Calculated properties

| Formula | Symmetry | Case | Theory | Remark | Result |
|---|---|---|---|---|---|
| monoclinic HfO$_{2}$ | P2$_{1}$/c | F-Al pair (F$_{i}$–Al$_{Hf}$), charge -1, spin 1/2, about C1 symmetry, nucleus: O with 1 O at 2.07 Å and 3 Hf at 2.08 to 2.16 Å, 2.07 Å from the atom with the most spin | r2SCAN on HSE06 geometries | this charge is never the stable one; in a test radical the isotropic part was over 25% off the all-electron value | isotropic ¹⁷O hyperfine constant A$_{iso}$ -68.2 MHz; uniaxial hyperfine constant b of the oxygen-17 nucleus (A∥ = a + 2b) -59.9 MHz |
| α-quartz SiO2 | P3221 | Al on Si's site next to As on Si's site, charge +1, spin 1/2, about C1 symmetry, nucleus: O with 1 Si at 1.60 Å and 1 Al at 1.68 Å, 2.77 Å from the atom with the most spin | DD-PBE0 on HSE06 geometries | HSE06, which gave the structure, may spread the hole too far | isotropic ¹⁷O hyperfine constant A$_{iso}$ -3.16 MHz; uniaxial hyperfine constant b of the oxygen-17 nucleus (A∥ = a + 2b) -5.91 MHz; ¹⁷O nuclear quadrupole coupling e²Qq/h -3.72 MHz; local spin population from Voronoi analysis 0.030 electrons |
| sapphire (Al$_{2}$O$_{3}$) | - | vacancy-C pair (V$_{O}$–C$_{Al}$), charge 0, spin 1/2, about C1 symmetry, nucleus: O with 1 C at 1.47 Å and 3 Al at 1.94 to 2.13 Å, 1.47 Å from the atom with the most spin | DD-PBE0 on HSE06 geometries | this charge is never the stable one | isotropic ¹⁷O hyperfine constant A$_{iso}$ -9.80 MHz; uniaxial hyperfine constant b of the oxygen-17 nucleus (A∥ = a + 2b) -8.06 MHz; ¹⁷O nuclear quadrupole coupling e²Qq/h -8.80 MHz; local spin population from Voronoi analysis 0.041 electrons |